DFT results

aluminium (Al) (space group Fm-3m), sulfur interstitial; r2SCAN; relaxation volume in a 216-site supercell: 34.6 Å^3; separation between the defect atom and its nearest Al neighbour: 2.21 Å
α-aluminium oxide (space group R-3c), aluminum-site yttrium, lowest formation energy configuration for each q; DD-r2SCAN (remark: not checked against measurements); V_rel (q = 0): 13.0 Å^3; formation energy sensitivity to equibiaxial tensile strain in the (001) plane for the defect with charge 0, ∂E_form/∂ε: -464 meV/%; strain derivative of the defect formation energy under uniaxial tension along [100], charge state 0: -164 meV/%
calcium monosilicide (CaSi) (space group Cmcm), interstitial calcium; r2SCAN; relaxation volume in a 192-site supercell: 22.8 Å^3; separation between the defect atom and its nearest Si neighbour: 2.73 Å; Q_Bader(Ca), defect atom: 1.00 e
theta-copper dialuminide (space group I4/mcm), aluminum-site titanium; r2SCAN (remark: not checked against measurements); relaxation volume: 0.3 Å^3; biaxial strain coefficient of the formation energy, (001) plane, tensile strain positive: 12 meV/%; strain coefficient of the formation energy for uniaxial stress along [100], tension positive: 4 meV/%
niobium(IV) carbide (NbC) (space group Fm-3m), bound H–vacancy pair, with the vacancy on the C site,, hydrogen with 6 Nb in its first coordination shell; r2SCAN (remark: rough, from a coarse k-mesh); relaxation volume: -0.5 Å^3
zinc-blende aluminium arsenide (space group F-43m), nitrogen interstitial, lowest-energy structure on the migration pathway; HSE06 (remark: not checked against measurements); Ω_rel for q = -1 with EF at the valence-band maximum: 9.2 Å^3; trace of the relaxation volume tensor for q = -1, EF at the CBM: 12.5 Å^3
θ-tantalum mononitride, tantalum-site gallium paired with a tantalum-site vacancy, lowest-energy structure on the migration pathway; RPBE (remark: a rival form or path lies close; not checked against measurements); relaxation volume: -2.8 Å^3
3C-SiC (space group F-43m), P on Si's site next to interstitial H, in its lowest form at each charge; HSE06 (remark: the pair may not be bound; not checked against measurements); Ω_rel for q = +2 with EF at the valence-band maximum: -0.3 Å^3; trace of the relaxation volume tensor for q = +2, EF at the CBM: -1.1 Å^3; lower bound over defect orientations of the formation energy change per unit tensile biaxial strain in the (001) plane, charge +2, Fermi level at VBM: -4 meV/%; largest (most positive) strain derivative of the formation energy among defect orientations, (001) biaxial tension, charge state +2, Fermi level at the valence band maximum: 26 meV/%; lowest slope of formation energy vs. tensile strain among defect orientations, uniaxial stress along [110], charge +2, Fermi level at the valence band maximum: -23 meV/%; strain coefficient of the formation energy (tension positive) for uniaxial loading along [110] with free lateral relaxation, most positive over orientations, charge +2, Fermi level at EV: 29 meV/%
anatase (titania), titanium-site chromium, lowest formation energy configuration for each q; DD-r2SCAN (remark: not checked against measurements); Ω_rel for q = -1 with EF at the valence-band maximum: -0.5 Å^3; trace of the relaxation volume tensor for q = -1, EF at the CBM: -0.2 Å^3
alpha-quartz silicon dioxide (space group P3221), silicon-site lead, lowest formation energy configuration for each q; DD-r2SCAN (remark: not checked against measurements); V_rel (q = 0): 15.3 Å^3; formation energy sensitivity to equibiaxial tensile strain in the (001) plane for the defect with charge 0, ∂E_form/∂ε: -62 meV/%; lowest slope of formation energy vs. tensile strain among defect orientations, uniaxial stress along [100], charge 0: -47 meV/%; maximum ∂E_form/∂ε over orientations, uniaxial tension along [100] with lateral relaxation, charge state 0: 15 meV/%
lutetium monosilicide (LuSi) (space group Cmcm), off-center Si on the Lu site; r2SCAN; relaxation volume in a 192-site supercell: -0.3 Å^3; separation between the defect atom and its nearest Si neighbour: 2.32 Å; displacement of the Si defect atom from its site center: 0.82 Å; Q_Bader(Si), defect atom: -0.53 e
indium gallium zinc oxide (InGaZnO4) (space group P2/m), gallium-site rhenium, ordered cation arrangement, most stable geometry at each charge q; DD-r2SCAN (remark: not checked against measurements); Ω_rel for q = +4 with EF at the valence-band maximum: 22.1 Å^3; trace of the relaxation volume tensor for q = +4, EF at the CBM: 36.8 Å^3; biaxial strain coefficient of the formation energy ((001) plane, tensile strain positive) in charge state +4, Fermi energy at the valence-band maximum: 69 meV/%; slope of defect formation energy vs. tensile strain, uniaxial stress along [100], charge +4, Fermi level at the valence band edge: -25 meV/%
wurtzite AlN (space group P63mc), Sb on N's site, in its lowest form at each charge; r2SCAN (remark: not checked against measurements); Ω_rel for q = +2 with EF at the valence-band maximum: 21.9 Å^3; trace of the relaxation volume tensor for q = +2, EF at the CBM: 35.4 Å^3; biaxial strain coefficient of the formation energy ((001) plane, tensile strain positive) in charge state +2, Fermi energy at the valence-band maximum: -300 meV/%; lowest slope of formation energy vs. tensile strain among defect orientations, uniaxial stress along [100], charge +2, Fermi level at the valence band maximum: -130 meV/%; strain coefficient of the formation energy (tension positive) for uniaxial loading along [100] with free lateral relaxation, most positive over orientations, charge +2, Fermi level at EV: -60 meV/%
titanium disilicide (TiSi2) (space group Fddd), interstitial chlorine diffusion, resting state: Cl_Si + kicked-out Si, values at the highest TS for 3D diffusion, Cl coordination: 4 Si + 4 Ti, off-lattice host Si; r2SCAN (remark: rough, from a coarse k-mesh); relaxation volume: 24.3 Å^3
sphalerite-type cadmium(II) telluride, hydrogen interstitial paired with the hydrogen interstitial, lowest formation energy configuration for each q; DD-r2SCAN (remark: not checked against measurements); V_rel (q = 0): 5.6 Å^3; lowest (most negative or least positive) strain derivative of the formation energy among defect orientations, (001) biaxial tension, q = 0: -15 meV/%; upper bound over defect orientations of the formation energy change per unit tensile biaxial strain in the (001) plane, defect charge 0: -7 meV/%; lowest slope of formation energy vs. tensile strain among defect orientations, uniaxial stress along [110], charge 0: -8 meV/%; maximum ∂E_form/∂ε over orientations, uniaxial tension along [110] with lateral relaxation, charge state 0: -3 meV/%
ruthenium metal (Ru) (space group P63/mmc), zinc substitutional; r2SCAN; relaxation volume in a 216-site supercell: 0.4 Å^3; separation between the defect atom and its nearest Ru neighbour: 2.67 Å; Q_Bader(Zn), defect atom: 0.32 e
fluorite-type cobalt disilicide, silicon-site tin; PBEsol (remark: not checked against measurements); relaxation volume: 9.9 Å^3; biaxial strain coefficient of the formation energy, (001) plane, tensile strain positive: -94 meV/%; strain coefficient of the formation energy for uniaxial stress along [100], tension positive: -29 meV/%
hexagonal lanthanum(III) oxide, lanthanum-site magnesium paired with a lanthanum-site vacancy, lowest-energy structure on the migration pathway; HSE06 (remark: the pair may not be bound; a rival form or path lies close; not checked against measurements); Ω_rel for q = -4 with EF at the valence-band maximum: 6.1 Å^3; trace of the relaxation volume tensor for q = -4, EF at the CBM: 2.7 Å^3
MnP-type nickel monosilicide, nickel-site niobium; RPBE (remark: not checked against measurements); relaxation volume: 12.1 Å^3; biaxial strain coefficient of the formation energy, (001) plane, tensile strain positive: -79 meV/%; strain coefficient of the formation energy for uniaxial stress along [100], tension positive: -60 meV/%
CuAu-I ordered InGaAs2 (space group P-4m2), arsenic-site vacancy paired with an indium-site vacancy, ordered phase of the alloy, minimum-energy defect configuration at each q; DD-r2SCAN (remark: not checked against measurements); Ω_rel for q = +1 with EF at the valence-band maximum: -5.0 Å^3; trace of the relaxation volume tensor for q = +1, EF at the CBM: 10.9 Å^3; biaxial strain coefficient of the formation energy ((001) plane, tensile strain positive) in charge state +1, Fermi energy at the valence-band maximum: 51 meV/%; formation energy change per unit tensile strain under uniaxial stress along [100] (tetragonal axes), lowest value over orientations, q = +1, EF at the valence band maximum: 23 meV/%; max. dE_f/dε over orientations (uniaxial stress ∥ [100], tetragonal cell, tensile ε > 0, q = +1, EF = E_VBM): 27 meV/%
platinum (Pt) (space group Fm-3m), one fluorine atom captured by a single vacancy, fluorine with 12 Pt in its first coordination shell; r2SCAN (remark: run without spin, though r2SCAN would give the crystal moments; rough, from a coarse k-mesh); relaxation volume: -4.0 Å^3
BAs (space group F-43m), Sb on As's site at the coherent twin boundary on (111), a rotation twin, charge 0; r2SCAN (VASP); relaxation volume at a bulk-like site far from the fault plane: 8.2 Å^3
fcc iridium, germanium substitutional paired with a vacancy, lowest-energy structure on the migration pathway; RPBE (remark: the same calculation in PBEsol missed its lab check); relaxation volume: -4.5 Å^3
hafnium disilicide (HfSi2) (space group Cmcm), chlorine interstitial; r2SCAN (remark: a host atom left its site as it relaxed; another form has nearly the same energy); relaxation volume in a 216-site supercell: 25.7 Å^3; separation between the defect atom and its nearest Hf neighbour: 2.40 Å; Q_Bader(Cl), defect atom: -0.82 e